First-principles data

Within r²SCAN, a neutral Cd vacancy (site 3 of 8) in Cd$_{8}$S$_{4}$SeTe$_{3}$ (space group #1) (32-atom cell) (remark: doubtful: the moment doesn't fit the electron count, so bands are partly filled on this k-mesh) is found to have a net spin magnetisation per cell of 0.667 μB and a largest on-site spin moment of 0.221 μB. Pb substituting for Tl in ScTlGeBr6 (space group P312) (1 in 6) was studied in LDA (remark: doubtful: it includes the strain energy of another functional's geometry), where its ΔE$_{sub}$ equals 1.4 eV. A Nb dopant on a Zn site in ZnTe (space group #181) (1 in 12) was studied in GGA-PBEsol, where its calculated ε(lowest unoccupied) − ε(highest occupied) equals 0.000 eV. Within rVV10, the TiVN (100) surface (space group #129) (7.5 Å film) is found to have a work function Φ of 3.8 eV. A nanosheet of Sn$_{2}$Ge$_{2}$S$_{3}$Se$_{5}$ (space group #6) (3 layers) was studied in rVV10 (remark: doubtful), where its conduction band minimum below the vacuum level equals 6.1 eV. Within GGA-PBEsol, the MgVCo$_{2}$ (110) surface (space group #123) (8.1 Å film) is found to have a γ$_{surf}$ of 2.0 J m-2. the ZrTi$_{2}$Nb$_{6}$ (010) surface (space group #12) (9.2 Å film) was studied in HSE12s, where its calculated band gap equals 0.0 eV. A film with its surfaces parallel to the (100) planes of Pb$_{2}$SnS$_{3}$ (about 8 Å thick ({110} on the underlying cubic axes), with Cd for the outermost Pb) was studied in r²SCAN+rVV10, where its valence band maximum below the vacuum level equals 5.1 eV. the InAl$_{4}$N$_{2}$P$_{3}$ (11$\bar{2}$0) surface (space group #160) (7.3 Å film) was studied in r²SCAN+rVV10, where its valence band maximum below the vacuum level equals 5.5 eV. Within LAK, GaAlSb$_{2}$ (space group #31) is found to have a calculated direct band gap of 0.944 eV. VCrFe10Pd4 (space group Cmmm) was studied in r²SCAN (remark: doubtful), where its net magnetic moment μ equals 1.4 Bohr magnetons per atom. Within r²SCAN+rVV10, a Co dopant on a Ni site in Li$_{2}$NiO$_{6}$I (space group #146) (1 in 4) is found to have a DOS near E$_{F}$ (about ±0.4 eV) of 0.298 states/eV per atom, a spin polarization near the Fermi level of -34.87 %, a net spin magnetisation per cell of 12.99 μB and a largest on-site spin moment of 3.130 μB. Within r²SCAN, the (010) surface of Rb2Cd2OSe2 (space group C2/m) (8.5 Å film) is found to have a γ$_{surf}$ of 0.5 J m-2. BaPd5Ga2 (space group Immm) was studied in r²SCAN, where its unit cell dimension a equals 4.036 Å, its b equals 7.119 Å, its unit cell dimension c equals 10.32 Å, its mass per unit volume equals 9.060 g/cm³, its mean distance to the closest neighbouring atom equals 2.571 Å and its shortest interatomic distance d$_{min}$ equals 2.412 Å. Within MS-B86bl, an Al dopant on a Si site in BaCaCu$_{2}$Si$_{2}$ (space group #164) (1 in 8) (remark: doubtful: it includes the strain energy of another functional's geometry) is found to have a ΔE$_{sub}$ of 0.6 eV. a (100)-oriented Y2RuF2 surface (space group I4/mmm, No. 139) (5.2 Å film) was studied in vdW-DF-C09 (remark: doubtful: it includes the strain energy of another functional's geometry), where its γ$_{surf}$ equals 1.7 J m-2.